DFT results

| Formula | Symmetry | Case | Method | Remark | Result | experiment |
|---|---|---|---|---|---|---|
| chalcopyrite LiInSe2 | - | (110) slab, t_film = 6.3 Å | revTPSS | - | calculated energy gap 2.08 eV | bulk LiInSe2 (Pna21): band gap = 2.85 eV |
| YAl4N5 | C2/m | (100) surface, 8.7 Å film | r²SCAN | - | electron affinity (EA) 4.90 eV | - |
| trigonal PtSeTe | P3m1, trigonal | neutral Se antisite on the Pt site, 27 atoms/cell | GGA-PBEsol | - | density of states within about 0.4 eV of the Fermi energy 0.340 states/eV per atom | - |
| GaSe | - | Si substituting for Ga in a sheet, 1 in 18 | PBEsol+D3(BJ) | doubtful: it includes the strain energy of another functional's geometry | energy of substitution 1.89 eV | - |
| K3P | P63/mmc | (0001) surface, 14.6 Å film | GGA-PBEsol | - | valence band maximum below the vacuum level 2.05 eV | - |
| cubic Hf4CN3 | Pm-3m, cubic | neutral N antisite on the C site, 32 atoms/cell | GGA-PBEsol | - | density of states within about 0.4 eV of the Fermi energy 0.281 states/eV per atom | - |
| trigonal Sr2MgH6 | P-3m1, trigonal | (10-10) slab, t_film = 18.7 Å | GGA-PBEsol | - | surface formation energy 0.75 J/m2 | - |
| hexagonal SiPb | P63mc, hexagonal | (11-20) slab, t_film = 4.4 Å | GGA-PBE | - | valence band maximum below the vacuum level 4.75 eV | - |